First-principles data

## HfZrMo2S8 (Pm)
PBE+D3(BJ) results
mean atomic volume: 19.0 Å³ per atom

## In2GaP3 (P3m1)
r2SCAN results
mean atomic volume: 23.9 Å³ per atom